Calculated properties

GGA-PBEsol predicts that CrNi8 (I4/mmm) has a calculated energy gap of 0.0 eV.
EAM (force field) predicts that Ag6Ni (No. 139) has a Voigt–Reuss–Hill shear modulus of 33.13 GPa, a Young's modulus (Voigt–Reuss–Hill average) of 90.14 GPa, a Poisson's ratio (Voigt–Reuss–Hill average) of 0.360, an aggregate compressional wave velocity VP of 3.857 km/s, a transverse sound velocity vt of the polycrystalline aggregate of 1.802 km/s and an elastic Debye temperature θD of 237.7 K.
SevenNet-l3i5+D3(BJ) (machine-learned potential) predicts that Ga4In2S5Se (No. 8) (remark: without LO-TO splitting) has a maximum zone-center phonon frequency (no LO-TO splitting) of 326 cm^-1.
HLE17 predicts that C16H22N2O4S (No. 1) (at 2 GPa) has a calculated minimum direct band gap of 1.638 eV.